HSE06 on r²SCAN geometries run on SnO2 (P42/mnm) with Ta on 6.25% of the Sn sites (1.7×10²¹ cm⁻³), periodic array of neutral dopants, at the undoped r2SCAN lattice, no spin-orbit coupling (remark: not checked against measurements) finished: mean energy of the second-lowest Ta d level in the conduction band (above the valence band edge) = 5.69 eV, bottom of the second-lowest Ta d level in the conduction band (above the valence band edge) = 5.42 eV, top of the second-lowest Ta d level in the conduction band (above the valence band edge) = 5.85 eV, filling of the second-lowest Ta d level in the conduction band = 0.0 %, share on Ta of the second-lowest Ta d level in the conduction band = 67 %
HSE06 on r²SCAN geometries run on In₂O₃ (Ia-3) doped on In sites at an atomic ratio Ta/(Ta + In) = 6.25% (1.9×10²¹ cm⁻³), periodic array of neutral dopants, site beside 6 O, at the undoped r2SCAN lattice, site symmetry 2, no spin-orbit coupling (remark: not checked against measurements; another form is close in energy, and other methods may prefer it) finished: mean energy of the second-lowest Ta d level in the conduction band (above the valence band edge) = 5.72 eV, bottom of the second-lowest Ta d level in the conduction band (above the valence band edge) = 5.51 eV, top of the second-lowest Ta d level in the conduction band (above the valence band edge) = 6.16 eV, filling of the second-lowest Ta d level in the conduction band = 0.0 %, share on Ta of the second-lowest Ta d level in the conduction band = 55 %